Computed values

Formula  Space group  Case  Theory  Remark  Result  observed
GaAs(110) slab with a single H adsorbed on every top-layer As and a single OH on every top-layer Ga  -  band of the bend of OH bonded to Ga (4 modes per cell) at the reacting site before the step O-H* + SiMe3(NMe2) → O-SiMe3* + HNMe2, computational cell 1.4 nm² in area  r2SCAN+rVV10  -  ω_harm (lowest mode of the band) 839 cm-1; ω_harm (highest mode of the band) 854 cm-1  -
gas-phase formation of MoH3(O)Cl and BH2Cl from MoH2(O)Cl2 and BH3 via ligand exchange  -  -  collision-limit rate theory on r2SCAN-D4//ωB97X-D3(BJ)  not checked against measurements; no saddle was found, and the real rate may be far lower; the pair may lose H2 instead  log10 of the upper-bound bimolecular rate constant in cm³/(molecule·s) at 100 °C (high-pressure limit) -9.2; log10 of the upper-bound bimolecular rate constant in cm³/(molecule·s) at 200 °C (high-pressure limit) -9.2; log10 of the upper-bound bimolecular rate constant in cm³/(molecule·s) at 300 °C (high-pressure limit) -9.2; log10 of the upper-bound bimolecular rate constant in cm³/(molecule·s) at 400 °C (high-pressure limit) -9.1  -
a shorted capacitor of polar (Pca21) Hf0.5Zr0.5O2 (001) between Ti-ended TiN(111) electrodes  -  8 cation planes thick, ordered alloy, rock-salt TiN strained to fit the film, single domain, polarization counted from cubic fluorite, with Ga in place of all the outermost cations and 1/2 O removed for each outermost cation at its top interface, polarized away from the top interface, at the interface that the polarization points toward  r2SCAN+rVV10  not checked against measurements; an interface reacted; the film became distorted at an interface; the film reconstructed here  Zr(film)–Ti(electrode) contacts per unit interface area 13.9 per nm²; minimum distance between Zr in the film and Ti in the electrode 2.90 Å; average length of interfacial contacts between Zr atoms of the film and Ti atoms of the electrode 3.39 Å  -
an O vacancy holding one H in amorphous In-W-Zn oxide (In:W:Zn = 3:1:2)  -  mean over sites  HSE06 + transition-state theory with r2SCAN prefactors  a learned potential made the glass; not checked against measurements  log10(k/s⁻¹) of the lowest-barrier metal-to-metal H hop at 100 °C, q = +1 -4.9; log10(k/s⁻¹) of the lowest-barrier metal-to-metal H hop at 250 °C, q = +1 0.1; log10(k/s⁻¹) of the lowest-barrier metal-to-metal H hop at 400 °C, q = +1 2.9  -
a-InGaZnO (In:Ga:Zn = 2:3:1)  -  O atom (bonded to 2 In and 1 Ga; 2.79 Å from the defect) at interstitial H (charge +1; as a hydroxyl; nearest metals Ga at 2.4 Å, Ga at 2.5 Å, Ga at 2.9 Å, Ga at 2.9 Å and In at 3.4 Å)  HSE06 on r2SCAN geometries  such values missed their lab check; a learned potential made the glass  ¹⁷O quadrupole coupling constant (C_Q) 4.88 MHz  -
TaN (tantalum(III) nitride)  P-62m, No. 189  copper diffusing interstitially  RPBE on r2SCAN geometries  not checked against measurements; may not be converged with the cell's size  solution energy at the highest saddle point, relative to bulk Cu 8.94 eV  -
Zr_i in amorphous Ni60Nb40  -  largest interstitial voids as initial sites, relaxed, arithmetic mean over sites  DFT (r2SCAN)  this method missed its lab check; a learned potential made the glass; other atoms move most in some hops; single hops understate the barrier to diffusion  lowest single-hop migration barrier 1.55 eV  -
bare RuAl(110) surface  -  C atom (bonded to O and Co, and to Ru of the surface; one of 2 alike) of intact adsorbed dicobalt hexacarbonyl tert-butylacetylene, 1.00 nm⁻² coverage  RPBE ΔSCF on r2SCAN+rVV10 geometries  not checked against measurements; partly dissociated, with a bond stretched by over 18%; at best metastable, as a reacted form is lower  core-level C 1s binding-energy shift (relative to C bonded to O and Co in gaseous CCTBA, a mean over 6 such atoms, after adding the adsorbate-free surface's work function) -3.14 eV  -
Si diffusion along the Σ19 (116)[1-10] symmetric tilt grain boundary in bcc W  -  -  DFT-PBEsol  the same calculation in r2SCAN missed its lab check  E(substitutional Si) − E(most stable Si state there) 0.00 eV; relative energy of the substitutional Si–vacancy pair on W sites, referenced to the most stable Si state there 0.92 eV; energy difference between the Si interstitial or interstitialcy and the most stable state of Si there 0.37 eV  -
pair of neutral Os and Hg atoms in vacuum  -  lowest state found, V(r)/(Z_1Z_2e²/4πε_0r)  scalar-relativistic r2SCAN  not checked against measurements; lacks spin-orbit coupling, which matters here  screening function Φ(R = 2 Å) 9.71e-05; screening function Φ(R = 2.2 Å) 2.94e-05; screening function Φ(R = 2.4 Å) -6.94e-07; screening function Φ(R = 2.6 Å) -1.12e-05  -
sphalerite zinc monoselenide  -  Fe_Zn, lowest-energy structure taken separately for each charge  DFT (r2SCAN)  not checked against measurements  (+1/0) defect level above the top of the valence band 0.43 eV; pressure derivative of the (+1/0) level position above the valence-band maximum -16 meV/GPa; pressure derivative of the (+1/0) level depth below the conduction-band minimum 82 meV/GPa  ZnSe (F-43m): defect level above the valence band 1.25 eV (for Fe, donor (0/+), substitutional on cation site)
monoclinic HfO2(001) slab supported on non-crystalline SiO2  -  O vacancy (charge 0; 2.5 Å into the monoclinic HfO2 from the interface; nearest its centre are Hf at 2.0 Å, Hf at 2.2 Å and Hf at 2.2 Å) in a stack  PBEsol on HSE06 geometries  atoms' shifts narrowly missed their lab check; one small model of the interface  initial-state contribution to the defect-induced O 1s binding-energy shift ΔEB, averaged over 2 atoms 2.6 Å from the defect center (algebraically higher of 2 distinct shifts at that distance) 0.17 eV; defect-induced O 1s core-level binding energy shift (initial-state approximation, single atom at 2.9 Å from the defect centre, lower-valued of 2 groups there) -0.04 eV; defect-induced chemical shift of the oxygen 1s binding energy (initial state, one atom, higher-valued of 2 environments at 2.9 Å from the defect centre) 0.02 eV; initial-state O 1s BE with the defect minus that without it, for one atom 3.1 Å from the defect center -0.01 eV; average initial-state O 1s BE shift due to the defect for 2 atoms 3.4 Å from its center -0.04 eV; defect-induced O 1s core-level binding energy shift (initial-state approximation, single atom at 3.7 Å from the defect centre, lower-valued of 2 groups there) -0.04 eV  -
hydroxylated monoclinic HfO2(-111), with 2.3 terminal OH and 2.3 bridging OH per nm², then modified (OH replaced by F: 3.1 per nm²)  -  recoil ejection of HfF from the surface, kick along the outward normal to the group HfF as a whole with ligands that it shared with its neighbours, which has 6 Hf-O and 1 F-Hf bonds to the surface and whose Hf lies 2.01 Å below the highest atom, 1.31 nm² cell at 0 K  r2SCAN molecular dynamics  not checked against measurements  estimated outward kinetic energy Ek retained by HfFO(OH) after ejection by a recoil of 20.96 eV 0.67 eV; estimated outward kinetic energy Ek retained by HfFO(OH) after ejection by a recoil of 23.25 eV 2.13 eV; estimated outward kinetic energy Ek retained by HfFO(OH) after ejection by a recoil of 30.02 eV 5.18 eV; estimated outward kinetic energy Ek retained by HfFO(OH) after ejection by a recoil of 33.65 eV 5.74 eV  -
ferroelectric t-PbZr0.5Ti0.5O3(001) (P4mm) between (001)-oriented gold plates with no voltage across them  -  17 cation planes thick, ending in PbO, ordered alloy, fcc Au strained to fit the film, abrupt single-domain model  TASK on r2SCAN+rVV10 geometries  the same calculation in r2SCAN+rVV10 missed its lab check; includes any change in the interface's bonding  electron barrier with polarization pointing away from the electrode minus that with it pointing toward the electrode 1.36 eV  -
wz-AlN:In,Y with 16.7% In and 16.7% Y as percentages of all cation sites  -  zero stress, one Al32In8Y8N48 SQS supercell, best unconstrained minimum-energy path found for switching 48 f.u.  DFT (r2SCAN)  not checked against measurements  ferroelectric switching barrier 60.7 meV per formula unit  -
gaseous POCl3  -  name: phosphoryl chloride  binary-encounter-Bethe (BEB) theory on G0W0 levels//ωB97X-D3(BJ)  not checked against measurements  total electron-impact ionization cross section at 15 eV 1.11 Å²; total electron-impact ionization cross section at 20 eV 4.15 Å²; total electron-impact ionization cross section at 30 eV 8.69 Å²; total electron-impact ionization cross section at 50 eV 12.6 Å²; total electron-impact ionization cross section at 70 eV 13.5 Å²; total electron-impact ionization cross section at 100 eV 13.2 Å²  -
wurtzite GaN with In on 8.33% of the cation sites  -  (0001) film at 0% biaxial strain, one quasi-random Ga44In4N48 cell  r2SCAN+rVV10  -  mean net Bader charge of Ga 1.67 e  -
alpha-aluminum(III) oxide  -  nearest-neighbor Si_Al–Zn_Al pair, charge -1, spin 1/2, about C1 symmetry, nucleus: O with 3 Al at 1.80 to 1.92 Å, 2.32 Å from the atom with the most spin  PBEsol on HSE06 geometries  this charge is never the stable one  isotropic part of the ¹⁷O hyperfine tensor -91.5 MHz; A_dip(¹⁷O) (A∥ = A_iso + 2A_dip) -10.1 MHz; ¹⁷O nuclear quadrupole coupling e²Qq/h 2.36 MHz; site spin magnetisation (Voronoi-cell integration) 0.079 electrons  -
aluminum substituting for cobalt at the coincidence interface between Si-terminated CoSi2(111) and Si-terminated 3C-SiC(111)  -  one solute per 1.10 nm² of interface, lattice-matched at 9:13 surface cells with a 13.9° twist, mismatch strain of 1.5% and 1.5% taken up by SiC  DFT (r2SCAN)  not checked against measurements; an idealized interface, with no sites tried inside the SiC  E_seg,FS (substitutional site in bulk CoSi2, solute on the CoSi2 fracture surface, negative if favourable) -1.95 eV  -
Si (elemental silicon)  P63/mmc, No. 194  hexagonal-diamond structure, in tension along [10-10], other stresses relaxed  DFT (r2SCAN)  -  strain perpendicular to both the pulling direction and [-12-10] at 15% axial extension -1.8 %; strain perpendicular to both the pulling direction and [-12-10] at 17.5% axial extension -2.2 %; strain perpendicular to both the pulling direction and [-12-10] at 20% axial extension -2.7 %; strain perpendicular to both the pulling direction and [-12-10] at 22.5% axial extension -3.3 %; strain perpendicular to both the pulling direction and [-12-10] at 25% axial extension -3.8 %; strain perpendicular to both the pulling direction and [-12-10] at 27.5% axial extension -4.7 %  -
single oxygen vacancy near the interface between (100)-oriented orthorhombic Hf0.5Zr0.5O2 and the amorphous Al2O3 beneath it  -  2.1 Å into the orthorhombic Hf0.5Zr0.5O2 from interface 1, total charge +1, reaction: H in the O vacancy → the vacancy + H on a nearby anion  HSE06 + transition-state theory with a kT/h prefactor  one path at one site in one model; not checked against measurements  log10(kf/s⁻¹) with zero-point energy correction at 125 °C -24.9; log10(kf/s⁻¹) with zero-point energy correction at 400 °C -9.2  -
α-cristobalite SiO2(101) with a single-silanol density of 4.9 nm⁻²  -  reaction O-AlCl2* + N2H4 → O-AlCl(NHNH2)* + HCl (co-reactant's ligand exchange; following O-H* + AlCl3 → O-AlCl2* + HCl; the grafted Al is bonded to one O and one OH of the surface), simulation box cross-sectional area: 1.63 nm2  RPBE//r2SCAN+rVV10  not checked against measurements  overall reaction energy ΔE (isolated reactants → isolated products) 0.81 eV; final-state energy with the by-product desorbed, referenced to the isolated reactants (best site found) 0.69 eV  -
amorphous In-Ga-Zn oxide (In:Ga:Zn = 1:1:2)  -  O atom (of a hydroxyl; neighbours Ga at 1.90 Å (which has 4 O), Zn at 2.07 Å (5 O); H at 0.978 Å; 0.98 Å from the defect) at interstitial H (charge +1; as a hydroxyl; nearest metals Ga at 2.4 Å, Zn at 2.6 Å, Zn at 2.8 Å, Ga at 2.8 Å and In at 3.0 Å)  r2SCAN with a full core hole  such values missed their lab check; a learned potential made the glass  chemical shift of the O K absorption edge onset vs. the same atom with the defect absent 2.23 eV; O K-edge XANES centroid shift (same atom, with defect minus without) 0.82 eV  -
atomic I adsorbed on Ni/Si-terminated NiSi(111) precovered with 1.9 (EtCp) per nm²  -  1.54 nm² cell  RPBE//rev-vdW-DF2  the same calculation in rev-vdW-DF2 missed its lab check on clean surfaces  surface binding energy of the adsorbate, Eb (negative if bound) -2.42 eV  -
AbC AbC-stacked SnSSe/SnS2 heterobilayer with SnSSe on top, ordered Se-Sn-S from the bottom  -  stacking listed bottom to top, anions in uppercase, layers strained to a common in-plane lattice constant  r2SCAN+rVV10  not checked against measurements  interlayer spacing d (between the facing atomic planes) 3.123 Å; electrostatic potential difference (vacuum above minus vacuum below) -237.2 mV; interlayer shear mode of rigid layers 17.7 cm-1; interlayer breathing frequency ωLB in the rigid-layer model 29.9 cm-1; interlayer electron transfer (bottom to top) -2.29 ×10¹² cm⁻²  -
lone W adatom on the Sb-alloyed Ru(0001) surface, with Sb in 25% of top-layer sites  -  -  DFT-PBEsol  not checked against measurements; the adatom is metastable, as it's lower once it enters or rearranges the surface; it may sink or react before it hops; the added element's arrangement is assumed  lowest-barrier direction's hop activation energy 1.486 eV; adatom–surface atom exchange barrier, Eex 1.258 eV  -
amorphous In-Ga oxide (In:Ga = 1:2)  -  O atom (bonded to 3 Ga; 2.90 Å from the defect) at an O vacancy holding two H (charge +2; as one H on metal and a hydroxyl; the missing O was bonded to 3 Ga; nearest metals Ga at 2.0 Å, Ga at 2.1 Å, Ga at 2.3 Å, Ga at 2.8 Å and Ga at 3.1 Å)  HSE06 on r2SCAN geometries  such values missed their lab check; a learned potential made the glass  ¹⁷O quadrupole coupling constant (C_Q) 4.40 MHz  -
wurtzite Zn0.67Mg0.33O(0001) film sandwiched between Si-terminated NiSi2(111) electrodes under short-circuit conditions  -  8 cation planes thick, ordered alloy with zigzag chains of the rarer cation, fluorite-type NiSi2 strained to fit the film, abrupt single-domain model, at the interface that the polarization points away from  r2SCAN+rVV10  not checked against measurements  O(film)–Si(electrode) contacts per unit interface area 8.6 per nm²; minimum distance between O in the film and Si in the electrode 1.77 Å; average length of interfacial contacts between O atoms of the film and Si atoms of the electrode 1.78 Å; Mg(film)–Si(electrode) contacts per unit interface area 3.7 per nm²; minimum distance between Mg in the film and Si in the electrode 2.86 Å; average length of interfacial contacts between Mg atoms of the film and Si atoms of the electrode 2.92 Å  -
Bi at the Σ9 (114)[1-10] symmetric tilt grain boundary in bcc Mo  -  most stable site, one solute atom per 0.84 nm²  DFT (r2SCAN)  -  shortest Bi-Mo distance from the solute 2.80 Å; q_Bader of the Bi solute -0.15 e; V_Voronoi of the Bi solute 20.7 Å3  -
transition state of the oxygen-transfer reaction NiCl2 + N2O → NiOCl2 + N2 in the gas phase  -  quintet path  ωB97X-D3(BJ)  -  d(N–O) of the breaking bond 1.39 Å; N-O Mayer bond order (breaking bond) 0.95; r(Ni–O) for the bond being formed 2.05 Å; MBO(Ni···O) for the bond being formed 0.37  -
4H-SiC  P63mc  vanadium (V, which isn't a vacancy) on Si's site next to interstitial C, 4H polytype, charge +3, Cs symmetry, local vibrational mode: the 2nd highest of 4  PBEsol at r2SCAN's lattice  may lie within the host's longitudinal optical band  harmonic frequency 963 cm-1  -
first intermediate formed when OH⁻ cleaves the Si-N bond of Si(OH)3-NHSiH3 (a silicon nitride model cluster) in water  -  2 further explicit waters, etchant at 1 mol/L, associative path; at this point: adduct  ωB97M-V/SMD//B3LYP-D4  -  Wiberg bond index (WBI) for the Si-N bond to the departing group 0.72; IAO atomic charge at the Si centre 1.82 e; net atomic charge of the leaving N from IAO population analysis -1.19 e  -